compound	space group	case	method	result	measured
monoclinic AlGa₃NAs₃	No. 6	+1% biaxial strain in the (001) plane	r2SCAN meta-GGA	unit-cell edge length a 6.272 Å; cell length b 3.786 Å; unit cell dimension c 6.556 Å; theoretical density 5.066 g cm⁻³; mean nearest-neighbor separation 2.215 Å; minimum first-shell distance around As 2.367 Å	-
trigonal B₃PAsSb	No. 156	-1.6% uniaxial strain along [0001]	r2SCAN meta-GGA	unit-cell edge length a 3.448 Å; unit cell dimension c 8.324 Å; theoretical density 5.038 g cm⁻³; mean nearest-neighbor separation 2.033 Å; minimum first-shell distance around Sb 2.164 Å; d_max from Sb to its first coordination shell 2.252 Å	-
trigonal ordered Sc₀.₅Al₀.₅N	No. 156	-0.8% biaxial strain in the (0001) plane	r2SCAN meta-GGA	unit-cell edge length a 3.279 Å; unit cell dimension c 10.56 Å; theoretical density 3.377 g cm⁻³; mean nearest-neighbor separation 1.950 Å; minimum first-shell distance around Sc 2.022 Å; d_max from Sc to its first coordination shell 2.157 Å	-
monoclinic ordered Sb₂Se₂Te₀.₅S₀.₅	No. 10	-1% biaxial strain in the (001) plane	r²SCAN+D3(BJ)	unit-cell edge length a 6.901 Å; cell length b 4.002 Å; unit cell dimension c 10.10 Å; theoretical density 5.870 g cm⁻³; mean nearest-neighbor separation 2.801 Å; minimum first-shell distance around Te 3.033 Å	-
monoclinic NbTiGe₂Si₂	No. 5	-	r2SCAN meta-GGA	unit-cell edge length a 4.899 Å; cell length b 8.515 Å; unit cell dimension c 4.996 Å; theoretical density 6.253 g cm⁻³; mean nearest-neighbor separation 2.582 Å; lattice parameter β (conventional cell) 119.3 °	-
orthorhombic In₄NAs₃	No. 38	-	r2SCAN meta-GGA	unit-cell edge length a 4.108 Å; cell length b 8.279 Å; unit cell dimension c 11.68 Å; theoretical density 5.836 g cm⁻³; mean nearest-neighbor separation 2.413 Å	-
orthorhombic Mg₂GeO₄	No. 74	-	HSE06 hybrid DFT	unit-cell edge length a 5.818 Å; cell length b 11.76 Å; unit cell dimension c 8.390 Å; theoretical density 4.287 g cm⁻³; mean nearest-neighbor separation 1.860 Å; minimum first-shell distance around Mg 2.037 Å	Mg2GeO4 (olivine, Pnma): density = 4.018 g/cm³ (298 K)
monoclinic InGeS₃	No. 12	-3% biaxial strain in the (001) plane	r²SCAN+D3(BJ)	unit-cell edge length a 11.95 Å; cell length b 3.519 Å; unit cell dimension c 10.54 Å; theoretical density 4.251 g cm⁻³; mean nearest-neighbor separation 2.289 Å; minimum first-shell distance around S 2.202 Å	-
Mg2CdHgSe4	I-4	-	r2SCAN meta-GGA	unit-cell edge length a 6.039 Å; unit cell dimension c 12.13 Å; theoretical density 5.084 g cm⁻³; mean nearest-neighbor separation 2.595 Å	-
Cu2ZnSnS4	P-42m	-	r2SCAN meta-GGA	unit-cell edge length a 5.405 Å; unit cell dimension c 5.424 Å; theoretical density 4.605 g cm⁻³; mean nearest-neighbor separation 2.320 Å; minimum first-shell distance around Sn 2.441 Å; d_max from Sn to its first coordination shell 2.441 Å	Cu2ZnSnS4 (tetragonal): density = 4.55 g/cm³ (calculated from X-ray cell)
α-HfBaP₂O₈	-	+1.5% uniaxial strain along [001]	r2SCAN meta-GGA	unit-cell edge length a 8.517 Å; cell length b 5.294 Å; unit cell dimension c 8.009 Å; theoretical density 4.660 g cm⁻³; mean nearest-neighbor separation 1.682 Å; minimum first-shell distance around P 1.513 Å	-
orthorhombic MgSiPAs	No. 24	-	HSE06 hybrid DFT	unit-cell edge length a 5.778 Å; cell length b 5.856 Å; unit cell dimension c 10.43 Å; theoretical density 2.980 g cm⁻³; mean nearest-neighbor separation 2.357 Å	-
trigonal AlGa₂PAs₂	No. 156	-	r2SCAN meta-GGA	unit-cell edge length a 3.960 Å; unit cell dimension c 9.704 Å; theoretical density 4.376 g cm⁻³; mean nearest-neighbor separation 2.410 Å	-
rhombohedral ordered Cd₀.₄Zn₀.₆S₀.₄Te₀.₆	No. 160	-	HSE06 hybrid DFT	unit-cell edge length a 4.265 Å; unit cell dimension c 52.50 Å; theoretical density 5.228 g cm⁻³; mean nearest-neighbor separation 2.561 Å; minimum first-shell distance around Zn 2.339 Å; d_max from Zn to its first coordination shell 2.646 Å	-
trigonal AlGa₂N₂As	No. 156	-	r2SCAN meta-GGA	unit-cell edge length a 3.405 Å; unit cell dimension c 17.10 Å; theoretical density 5.211 g cm⁻³; mean nearest-neighbor separation 2.020 Å; minimum first-shell distance around Ga 1.953 Å; d_max from Ga to its first coordination shell 2.039 Å	-
monoclinic CdPb₃Se₄	No. 12	-2.25% biaxial strain in the (010) plane	r2SCAN meta-GGA	unit-cell edge length a 13.86 Å; cell length b 4.374 Å; unit cell dimension c 7.280 Å; theoretical density 8.027 g cm⁻³; mean nearest-neighbor separation 2.888 Å; minimum first-shell distance around Pb 2.936 Å	-
hexagonal ordered W₀.₇₅Mo₀.₂₅Se₂	No. 187	+1.2% biaxial strain in the (0001) plane	r²SCAN+rVV10	unit-cell edge length a 3.341 Å; unit cell dimension c 26.13 Å; theoretical density 8.411 g cm⁻³; mean nearest-neighbor separation 2.538 Å; minimum first-shell distance around Se 2.535 Å; d_max from Se to its first coordination shell 2.539 Å	-
rhombohedral HfBi₂CaO₆	No. 146	at 6 GPa	r2SCAN meta-GGA	unit-cell edge length a 5.842 Å; theoretical density 8.664 g cm⁻³; mean nearest-neighbor separation 2.139 Å; mean bond length between the Hf site and its 6 nearest neighbours 2.086 Å	-
1T-SnSe₂	No. 164	-	r²SCAN+D3(BJ)	unit-cell edge length a 3.826 Å; theoretical density 5.825 g cm⁻³; mean nearest-neighbor separation 2.712 Å; minimum first-shell distance around Sn 2.712 Å; d_max from Sn to its first coordination shell 2.712 Å	a = 3.811 Å (CdI2 type (C6)), density = 6.01 g/cm³ (trigonal)
tetragonal Ag₄Au	No. 87	at 5 GPa	r2SCAN meta-GGA	unit-cell edge length a 6.393 Å; unit cell dimension c 4.073 Å; theoretical density 12.54 g cm⁻³; mean nearest-neighbor separation 2.856 Å; minimum first-shell distance around Ag 2.856 Å; d_max from Ag to its first coordination shell 2.872 Å	-
chalcopyrite GaCuS₂	-	-1% uniaxial strain along [110]	HSE06 hybrid DFT	unit-cell edge length a 5.338 Å; unit cell dimension c 10.60 Å; theoretical density 4.343 g cm⁻³; mean nearest-neighbor separation 2.297 Å; minimum first-shell distance around Ga 2.289 Å; d_max from Ga to its first coordination shell 2.293 Å	unstrained GaCuS2 (I-42d): a = 5.36 Å (298 K); unstrained GaCuS2 (chalcopyrite, I-42d): density = 4.38 g/cm³ (298 K)
trigonal ordered MoS₀.₅Te₁.₅	No. 164	-2% biaxial strain in the (0001) plane	r²SCAN+rVV10	unit-cell edge length a 3.375 Å; unit cell dimension c 27.86 Å; theoretical density 7.330 g cm⁻³; mean nearest-neighbor separation 2.610 Å; minimum first-shell distance around S 2.436 Å; d_max from S to its first coordination shell 2.436 Å	-
rhombohedral VTiC₂	No. 166	-	r2SCAN meta-GGA	unit-cell edge length a 2.988 Å; unit cell dimension c 14.69 Å; theoretical density 5.387 g cm⁻³; mean nearest-neighbor separation 2.103 Å	-
As2O3	P31c	at 5 GPa	r2SCAN meta-GGA	unit-cell edge length a 7.396 Å; unit cell dimension c 5.469 Å; theoretical density 5.072 g cm⁻³; mean nearest-neighbor separation 1.800 Å; minimum first-shell distance around O 1.791 Å; d_max from O to its first coordination shell 1.858 Å	As2O3 (cubic, Fd-3m) at ambient pressure: density = 3.86 g/cm³